| Formula | Space group | System | Theory | Remark | Result | expt. |
|---|---|---|---|---|---|---|
| Ag5Pd3 | Cmmm | neutral Pd_Ag (site 3 of 3), 32-atom supercell, Ag-rich conditions | r2SCAN meta-GGA | - | ΔEf 0.2 eV | - |
| ScFe4P2 | P42/mnm | Cu substituting for Fe, 1 in 16 | PBEsol+DMFT | - | highest long-lived on-site d-electron moment in the paramagnetic (PM) phase 1.321 μ_B; largest equal-time local magnetic moment of any d shell 2.119 μ_B | - |
| SrO3 | Aea2 | - | HSE06 hybrid DFT | - | lattice parameter a 6.046 angstrom; unit cell dimension b 6.407 angstrom; unit-cell parameter c 5.959 angstrom; ρ_calc 3.902 g/cm³; average nearest-neighbor distance 1.701 angstrom; separation of the closest pair of atoms 1.425 angstrom | - |
| Pt3SrP | C2/m | K_Sr, site fraction 1/6 | MS-B86bl | doubtful: it includes the strain energy of another functional's geometry | ΔE_sub 2.5 eV | - |
| Nb5Ba2O9 | P4/mmm | Na_Nb (5-fold site), site fraction 1/10 | PET-OMat-S (machine-learned potential) | - | ΔE_sub 0.6 eV | - |
| Ag2S | P212121 | - | r²SCAN+D3(BJ) | doubtful: it includes the strain energy of another functional's geometry | E_f -0.1 eV/atom | Ag2S (P21/c): formation enthalpy -33 kJ/mol (298 K) |
| ZrWGe | Pnma | - | HSEsol+SOC | - | theoretical band-gap energy 0.0 eV | - |
| cerium disilicide | I4_1/amd | - | HSE06 hybrid DFT | - | electronic density of states near the Fermi level (within about 0.4 eV) 0.982 states/eV per atom | - |
| Al3InN4 | Pm | neutral V_N (site 6 of 8), periodic cell with 32 atoms | HSE06 hybrid DFT | doubtful | theoretical maximum gap around the Fermi energy 2.841 eV; total spin moment ms of the cell 0.500 μ_B; largest on-site spin moment 0.037 μ_B | - |
| Cu16Rh4Ti3Ta | P-43m | - | PET-OMat-S (machine-learned potential) | - | E_f -0.1 eV/atom | - |
| BaIrP | P213 | B substituting for P, 1 in 8 | r²SCAN+SOC | doubtful: it includes the strain energy of another functional's geometry | ΔE_sub 2.9 eV | - |
| TiZnGa | P-6m2 | (11-20) surface, 12.5 Å film | rev-vdW-DF2 | - | theoretical band-gap energy 0.0 eV | - |